An N atom (in a molecule with no bond to the surface; bonded to 2 C and Si) of intact adsorbed SiH(NMe2)3 on a-SiO2 with OH coverage of 4.1 nm⁻² (adsorption density 0.69 nm⁻²) was studied in r2SCAN ΔSCF on r2SCAN+rVV10 geometries (remark: its lab check passed, but had no case like this; one small patch, and a learned potential made the glass; the surface is metastable, as it has a lower form), where its N 1s BE (vs. E_vac of the adsorbate-free surface, one-point calibration to experiment) equals 403.99 eV.

Within HSE06 ΔSCF on r2SCAN+rVV10 geometries, an N atom (in C4H14N3Ti; bonded to 2 H and Ti; donating an H bond to N) of the adsorbed product of the step N-Ti(NMe2)3* + NH3 → N-Ti(NH2)(NMe2)2* + HNMe2 (earlier: Ti(NMe2)4 binds at N-H and loses NMe2 as HNMe2) on Si3N4(0001) (β phase, NH2: 6.0 nm⁻², NH: 6.0 nm⁻²) (adsorption density 0.67 nm⁻²) (remark: its lab check passed, but had no case like this; the product may have lower forms) is found to have a N 1s BE (vs. E_vac of the adsorbate-free surface, one-point calibration to experiment) of 401.65 eV and a ΔEB(N 1s) relative to the substrate line of 1.21 eV.